DFT results

| Formula | Symmetry | System | experiment | Method | Remark | Result |
|---|---|---|---|---|---|---|
| MgCdSe2 | Aem2 | - | - | PBEsol | - | mass per unit volume 4.506 g/cc; average nearest-neighbor distance ⟨dNN⟩ 2.585 Å; a 8.488 Å; cell length b 8.503 Å; unit-cell parameter c 12.04 Å |
| BaCaAu2Si2 | Pmm2 | -1.5% uniaxial strain along [001] | - | PBEsol | - | D(E) averaged from about 0.2 eV below to about 0.2 eV above EF 0.566 states/eV per atom; σ (uniaxial, tension positive) -1.454 GPa |
| Ge2SSe | - | 2D sheet | - | HSE06@PBE | - | E_vac − E_CBM 3.04 eV |
| AlB2P2As | Imm2 | uniaxial strain ε = -1% along [010] | - | PET-OMAD-S (machine-learned potential) | - | atomic volume 14.7 Å3/atom |
| W3Ti4MoSi8 | Pm | -0.8% biaxial strain in the (010) plane | - | rev-vdW-DF2 | - | D(E) averaged from about 0.4 eV below to about 0.4 eV above EF 0.627 states/eV per atom |
| Mo2SeTe3 | P3m1 | uniaxial strain ε = -0.8% along [0001] | - | rev-vdW-DF2 | - | atomic volume 23.9 Å3/atom |
| Gd3CSb | Pm-3m | shear strain of +2.25% between the [110] and [001] directions | - | PBE | - | largest atomic spin magnetic moment 6.832 μ_B; elastic strain energy 1.592 meV per atom; stress in shear 0.936 GPa |
| NbPtS4 | P2/m | - | - | PBE+D3(BJ) | - | ΔEf -0.64 eV per atom |
| InGa3Se3S | P3m1 | +0.75% (0001) biaxial strain | - | PBE+D3(BJ) | - | ε⊥ (normal to the (0001) plane) -0.478 % |
| Ga2NP | P3m1 | - | - | MACE-MPA-0 (machine-learned potential) | - | lowest zone-center optical phonon frequency (negative if imaginary) 89.61 cm^-1 |
| NbW3CN3 | P3m1 | - | - | PET-MAD-S 1.6 (machine-learned potential) | - | lowest zone-center optical phonon frequency (negative if imaginary) 68.04 cm^-1 |
| BaLu2Ti | P-6m2 | on the lattice of BaLu2Zr | - | PBE | - | D(E) averaged from about 0.2 eV below to about 0.2 eV above EF 1.261 states/eV per atom; Fermi-surface average of vF 2.534 10⁵ m/s |
| NaAu2N | P4/mmm | - | - | MACE-MPA-0 (machine-learned potential) | - | atomic volume 22.0 Å3/atom |
| CuInS2 | R3m | - | - | PBE | doubtful: it includes the strain energy of another functional's geometry | E − E(I-42d) 80.62 meV per atom |
| CaSi | Fm-3m | - | - | TPSS | - | calculated band gap Eg 0.00 eV |
| tetragonal BiOI | P4/nmm | - | smallest direct gap 1.94 eV (298 K, optical absorption) | HSE06@PBE | - | calculated Eg^dir 2.546 eV |
| LuFe2Si3 | I4/mmm | - | - | PBE | - | ΔEf -0.48 eV per atom |
| Fe3CoPt8 | P2/m | - | - | r2SCAN | not the ground state | calculated band gap Eg 0.00 eV |
| ZrTiGe2 | Amm2 | +2% (001) biaxial strain | - | revTPSS | - | D(E) averaged from about 0.2 eV below to about 0.2 eV above EF 0.464 states/eV per atom |
| HfGe2SiO8 | Cmm2 | - | - | PBEsol | - | mass per unit volume 6.779 g/cc; average nearest-neighbor distance ⟨dNN⟩ 1.853 Å; a 6.261 Å; cell length b 6.399 Å; unit-cell parameter c 5.867 Å; average Hf-site bond length (6 nearest neighbors) 2.040 Å |
| CuAl5 | P-3m1 | uniaxial strain ε = -4.5% along [0001] | - | r2SCAN | - | σ (uniaxial, tension positive) -3.094 GPa |
| In3GaAs4 | R3m | -0.8% biaxial strain in the (0001) plane | - | LDA | - | elastic strain energy 1.374 meV per atom; mean in-plane stress (negative in compression) -1.028 GPa |
| Hf2ZrSe6 | - | 2D sheet, -1.5% in-plane biaxial strain | - | PBEsol | - | E_vac − E_CBM 5.14 eV |
| ZrO2 | P42/nmc | uniaxial strain ε = +2.4% along [110] | ZrO2 (tetragonal, P42/nmc): smallest direct gap 5.87 eV (film, nanostructure, 5 nm layers in Al2O3 nanolaminate, Al2O3 absorption subtracted, optical transmission and reflection) | LDA | - | calculated Eg^dir 3.836 eV |